Crystal	Symmetry	Case	Theory	Remark	Result	expt.
ordered BaAg2ZnSi0.5Ge0.5	Pmm2, #25	SL with (m, n) = (1, 1)	PET-OMat-S (machine-learned potential)	doubtful: it relaxed to a cell whose proportions differ from the given one's by over 8%	energy of formation -0.20 eV per atom	-
TiTaRe2Mo2	Pm	2 + 2 superlattice	GGA-PBEsol	-	volume 16.3 Å³ per atom	-
SrMg2InO	P4/mmm	-	MACE-MPA-0 (machine-learned potential)	-	volume 21.0 Å³ per atom	-
Sn2Fe2La	I4/mmm, #139	-	PBEsol+DMFT	-	largest lasting moment of a d shell in the paramagnet 2.290 μB; largest instantaneous moment of a d shell 2.586 μB	-
CuLiSr2P2	Pmm2, #25	SL with (m, n) = (1, 1)	optB86b-vdW	-	volume 21.4 Å³ per atom	-
Sc3B	R-3m, #166	-	GGA-PBEsol	-	density of states within about 0.4 eV of the Fermi level 1.439 states/eV per atom	-
zircon-type VDyO4	-	-	PBEsol+SOC	-	largest spin moment on one atom 4.773 μB; largest orbital moment on one atom, in size 2.831 μB	ordered moment = 9 μB (for Dy, 1.85 K)
TiNiPt2AlGa	Pmm2	2 + 2 superlattice	r²SCAN	-	mean distance from Ga to its 12 nearest neighbours 2.711 Å	-
AuCr3	Pm-3n, #223	-	WC	-	density of states within about 0.4 eV of the Fermi level 1.177 states/eV per atom	-
VPdIr2Pt2	Cm	2 + 2 superlattice	GGA-PBEsol	-	calculated band gap 0.00 eV	-
ordered Ba0.5Ca0.5Ag2Ge2	P4/nmm, #129	SL with (m, n) = (2, 2)	r²SCAN	-	volume 21.7 Å³ per atom	-
Ba2SrMgSe2S2	Pm	1 + 1 superlattice	HSE	-	calculated band gap 2.78 eV	-
ordered Ba0.5Sr0.5SnN2	P2221, #17	SL with (m, n) = (2, 2)	r2SCANh	-	calculated band gap 2.44 eV	-
IrRh2Al3	P4/mmm	-	HSE12s	-	density of states within about 0.4 eV of the Fermi level 0.206 states/eV per atom	-
CuCaSb	F-43m, #216	-	HSE	doubtful: it includes the strain energy of another functional's geometry	energy of formation -0.73 eV per atom	-
K2AlInSb2	Cm	1 + 1 superlattice	r²SCAN	-	hole mass (harmonic mean over directions) 0.479 m_e	-
TiNbMoCu	Pmmm	2 + 2 superlattice	r²SCAN	-	mean distance from Nb to its 14 nearest neighbours 2.922 Å	-
RbCuC2	P42/mmc	-	HSE06+BSE	-	median energy of the optical transitions 4.090 eV	-
NbP2	C2/m	-	r²SCAN	-	energy of formation -0.77 eV per atom	-
Pd2Pt2CoNi	P21/m	2 + 2 superlattice	PET-OMat-S (machine-learned potential)	-	shear modulus (Hill average) 73.19 GPa; Young's modulus (Hill average) 193.5 GPa; Poisson's ratio (Hill average) 0.322; longitudinal speed of sound in a polycrystal 4.429 km/s; transverse speed of sound in a polycrystal 2.270 km/s; elastic Debye temperature 313.8 K	-
PbLiNaGeBr3Cl3	R3, #146	SL with (m, n) = (2, 2)	HSE	-	volume 30.9 Å³ per atom	-
Hf2Fe2Ir2AlGa	P-4m2	1 + 1 superlattice	PET-OMat-S (machine-learned potential)	-	bulk modulus 192 GPa	-
TiAuGeSi	P4/nmm	-	GGA-PBEsol	-	volume 15.8 Å³ per atom	-
PdPtSe4	P21/c	1 + 1 superlattice	PBEsol+DMFT	-	largest lasting moment of a d shell in the paramagnet 0.062 μB; largest instantaneous moment of a d shell 0.872 μB; mass enhancement of the quasiparticles 1.029	-
CrSCl	-	nanosheet, bilayer, 0° twist, Cl atop Cl	r2SCAN+rVV10	-	net moment 1.00 μB per atom	-
In2AgCuAu8	Pmma, #51	SL with (m, n) = (2, 2)	GGA-PBEsol	-	density of states within about 0.4 eV of the Fermi level 0.286 states/eV per atom	-
Nb2Al3Pt3	Pmmm	1 + 1 superlattice	r2SCAN+SOC	doubtful: it includes the strain energy of another functional's geometry	energy of formation -0.63 eV per atom	-
NbSeTe	-	sheet	DFT-LDA	doubtful	work function 5.31 eV	-
In2Se	R-3m	-	HSE	-	density of states within about 0.4 eV of the Fermi level 0.284 states/eV per atom	-
Ni2Nb	Immm, #71	-	WC	-	density of states within about 0.4 eV of the Fermi level 0.756 states/eV per atom	-
PdNiNb	Pmmm, #47	SL with (m, n) = (1, 1)	TPSS	-	density of states within about 0.4 eV of the Fermi level 0.717 states/eV per atom	-
CoF2	P42/mnm	-	r²SCAN	-	energy of formation -2.27 eV per atom	formation enthalpy = -666 kJ/mol (tetragonal)